polar orthorhombic (Pca21) Hf0.5Zr0.5O2 with Ca on 6.25% of the cation sites and Ta on 12.5% of the cation sites, stress-free, one quasi-random Hf13Zr13Ta4Ca2O64 cell, single domain, axis 1 the long one and 3 along the polarization as counted from fluorite by r2SCAN (remark: not checked against measurements) → elastic constant C11 332 GPa, elastic constant C22 378 GPa, elastic constant C33 367 GPa, elastic constant C23 124 GPa, elastic constant C13 95 GPa, elastic constant C12 127 GPa
oxygen vacancy in amorphous mixed In–Nb oxide, metal ratio In:Nb = 5:1, mean over sites by HSE06 (remark: a learned potential made the glass; not checked against measurements; only 5 of 12 sites gave a value; in r2SCAN it would probably ionise first at most sites; a larger cell would probably lower r2SCAN's barrier at most sites) → minimum activation energy for a single vacancy jump, charge state 0 1.56 eV
monoclinic-phase HfO2(001) capacitor with TaN(001) electrodes, Ta atom (bonded to 1 O at 2.02 Å and 5 N at 2.06 to 2.22 Å; bonded to the added O; 2.3 Å into the electrode from the electrode's outer plane) at interstitial O (3.4 Å into the electrode from the electrode's outer plane) in a stack by LAK ΔSCF on r2SCAN geometries (remark: atoms' shifts narrowly missed their lab check; one small model of the interface; the stack has a lower, rebuilt form; includes a wider rearrangement of the stack) → Ta 4f binding energy relative to gas-phase TaF5 (solid referenced to the Fermi level, gas to the vacuum level) -11.31 eV, Ta 4f core-level shift relative to the mean binding energy inside the defect-free electrode 0.56 eV
untwisted (0°) bilayer GaS under in-plane interlayer translation from AbbA BccB to AbbA CaaC, at +4% biaxial strain, sites lettered from the bottom, anions in capitals by LDA (remark: not checked against measurements) → EDW (shear wall, FK model) 0.766 eV/nm, γDW (tensile, Frenkel-Kontorova) 1.183 eV/nm, tensile domain wall thickness in the FK model 5.66 nm
amorphous oxide with a metal composition of In:Ga:Zn = 2:1:1, O atom (neighbours Ga at 1.83 Å (which has 4 O), Ga at 1.91 Å (5 O), In at 2.07 Å (6 O)), defect-free, quenched sample 6, 1 eV broadening, energy scale calibrated to ZnO's measured peak by r2SCAN with half a core hole (remark: not checked against measurements; a learned potential made the glass) → O K-edge absorption intensity at the top of peak 1 of 2 (as a cross section) 1.39 Mb, oxygen K-edge photoabsorption cross section at peak 2 of 2 0.84 Mb
4H-SiC(0001), with one H on each top Si atom, etch step (*C)SiF3 + HF(g) → *CH + SiF4(g) (HF breaking the last Si-C back bond; once the site has reacted with 2 HF), 0.98 nm² cell by rev-vdW-DF2//r2SCAN+rVV10 (remark: r2SCAN+rVV10 missed its lab check on barriers; a higher saddle may lie on the way; may include the relief of strain in an etched pit; on the hexagonally stacked one of this polytype's two terraces; other bonds change too; the saddle covers only a later part of the step; the saddle covers only part of the step) → reverse activation energy relative to the adsorbed products 4.34 eV
dimerized Si(100) (2×1) precovered with one H per dimer atom and loaded with an additional 5.1 HF per nm², recoil ejection of H from the surface, kick along the outward normal to the H atom, which has 1 H-Si bond to the surface and is outermost, 1.18 nm² cell at 0 K by r2SCAN molecular dynamics (remark: this method missed its lab check on differences between elements' cohesive energies; from the kinematics of one elastic head-on hit from behind, so not a sputtering threshold) → minimum incident He ion energy to reach the recoil threshold 6.58 eV, minimum incident Ne ion energy to reach the recoil threshold 23.3 eV, minimum incident Ar ion energy to reach the recoil threshold 44.1 eV, minimum incident Kr ion energy to reach the recoil threshold 90.1 eV, minimum incident Xe ion energy to reach the recoil threshold 140 eV, threshold incident electron energy Eth for knock-on ejection 1.94 keV
uncovered (111) face of iridium, I atom (bonded to Ti, and to Ir of the surface) of intact adsorbed TiI4, coverage 0.98 per nm² by PBEsol ΔSCF on r2SCAN+rVV10 geometries (remark: its lab check passed, but had no case like this; partly dissociated, with a bond stretched by over 18%; at best metastable, as a reacted form is lower) → I 3d5/2 core-level binding energy (CLBE, Fermi-level reference, aligned to one measured peak) 619.51 eV
α-cristobalite SiO2(101) with 4.9 single silanols per nm², band of the antisymmetric C-H stretch of CH3 bonded to Si (6 modes per cell) at the reacting site after the step O-H* + SiMe3(NMe2) → O-SiMe3* + HNMe2, 1.6 nm² cell by r2SCAN+rVV10 (remark: such values missed their lab check in r2SCAN+rVV10; the product may have lower forms) → harmonic wavenumber of the lowest mode in the band 3087 1/cm, highest harmonic frequency in the band 3100 1/cm
sapphire (aluminum oxide), La–vacancy defect pair (LaAl–VO), net spin 0 μB at charge +2 and 1 μB at charge +1, in a metastable form at charge +2 by r2SCAN → mass-weighted structural difference ΔQ = (Σ mi ΔR_i²)^½ between charge states +2 and +1 2.33 amu^½ Å, max. atomic displacement, +2/+1 0.19 Å
uncovered (111) face of rhodium, surface Rh atom (bonded to H and 9 Rh, and to C of the adsorbate; 0.3 Å above the adsorbate-free surface's top heavy atom) beside the adsorbed product of the step C5H5* → C5H4* + H* (earlier: Cp is adsorbed alone), coverage 1.01 per nm² by r2SCAN on r2SCAN+rVV10 geometries (remark: the product may have lower forms) → atoms-in-molecules (AIM) charge on Rh in the ground state 0.12 e, net Bader charge of the core-ionized rhodium atom, core-hole charge included -0.01 e
interstitial H in the near-interface region of the Al2O3/Al0.25Ga0.75N(0001) system, 0.9 Å into the Al0.25Ga0.75N from interface 2, the N face, (000-1), of Al0.25Ga0.75N against Al2O3, bonded to 1 N at charge +1, bonded to 2 Al at charge -1 by HSE06 (remark: one site in one model; its depth differs with its charge; this method missed its lab check) → +1/-1 CTL relative to the Al0.25Ga0.75N VBM 3.33 eV, energy from the +1/-1 defect transition level up to the Al0.25Ga0.75N CBM 0.39 eV, (+1/-1) charge transition level above the a-Al2O3 VBM 4.36 eV, (+1/-1) charge transition level below the CBM of amorphous Al2O3 1.08 eV